Computed values

Pt3Al [Pm-3m], +0.8% biaxial strain in the (001) plane / MEAM (force field) / energy relative to the unstrained cell: 1.503 meV/atom / mean in-plane stress, positive in tension: 2.033 GPa
cubic perovskite BaZrO3, biaxial ε_∥ = -1%, (110) plane / DFT (PBEsol) / energy relative to the unstrained cell: 3.224 meV/atom / mean in-plane stress, positive in tension: -3.353 GPa
Zn2GeSiN4 [Pc], uniaxial strain ∥ [001]: -1% / SevenNet-0 (machine-learned potential) / energy relative to the unstrained cell: 0.866 meV/atom / uniaxial stress, positive in tension: -2.434 GPa
ordered Si0.5Ge0.5 [P3m1], uniaxial strain ∥ [0001]: +1% / DFT (PBEsol) / energy relative to the unstrained cell: 1.058 meV/atom / uniaxial stress, positive in tension: 1.577 GPa
ordered Al0.75Ga0.25N [Pm-3m], under biaxial strain of +2.25% in the (001) plane, other dimensions fixed / DFT (PBEsol) / energy relative to the unstrained cell: 14.62 meV/atom / mean in-plane stress, positive in tension: 11.60 GPa
SiO2 [I4/mmm], biaxial ε_∥ = +1%, (001) plane / r2SCAN meta-GGA / energy relative to the unstrained cell: 1.780 meV/atom / mean in-plane stress, positive in tension: 1.845 GPa
LuScTa2O8 [C2], biaxial ε_∥ = -1%, (001) plane / MACE-MPA-0 (machine-learned potential) / energy relative to the unstrained cell: 1.770 meV/atom / mean in-plane stress, positive in tension: -2.453 GPa
Sb2S3, two-dimensional structure, +1.2% uniaxial strain along the shortest lattice vector / DFT (PBEsol) / energy relative to the unstrained cell: 0.817 meV/atom / uniaxial stress, positive in tension: 0.861 N/m
Hf3N2 [R3m], biaxial ε_∥ = +0.75%, (0001) plane / MACE-MPA-0 (machine-learned potential) / energy relative to the unstrained cell: 2.059 meV/atom / mean in-plane stress, positive in tension: 3.127 GPa
hexagonal ZnTe [P63mc], under biaxial strain of +3% in the (0001) plane, other dimensions fixed / PET-MAD-S 1.6 (machine-learned potential) / energy relative to the unstrained cell: 17.01 meV/atom / mean in-plane stress, positive in tension: 2.975 GPa
LiBiI4 [Imma], biaxial ε_∥ = -0.5%, (001) plane / r2SCAN meta-GGA / energy relative to the unstrained cell: 0.172 meV/atom / mean in-plane stress, positive in tension: -0.113 GPa
KLaSn2O6 [P4/mmm], -1% uniaxial strain along [001] / CHGNet 0.3.0+D3(BJ) (machine-learned potential) / energy relative to the unstrained cell: 1.015 meV/atom / uniaxial stress, positive in tension: -2.323 GPa
V2HfSi [Fm-3m], +1% uniaxial strain along [001] / MACE-MPA-0 (machine-learned potential) / energy relative to the unstrained cell: 0.201 meV/atom / uniaxial stress, positive in tension: 0.416 GPa
HfTi3O8 [Cm], -3.6% biaxial strain in the (001) plane / GFN1-xTB (tight binding) / energy relative to the unstrained cell: 25.52 meV/atom / mean in-plane stress, positive in tension: -10.55 GPa
ZrGeO4 [I41/a], uniaxial strain ∥ [001]: +0.75% / SevenNet-l3i5 (machine-learned potential) / energy relative to the unstrained cell: 0.394 meV/atom / uniaxial stress, positive in tension: 1.537 GPa
demicheleite-(Cl) (BiSCl), uniaxial strain ∥ [010]: +2% / PBE+D3(BJ) / energy relative to the unstrained cell: 1.542 meV/atom / uniaxial stress, positive in tension: 1.036 GPa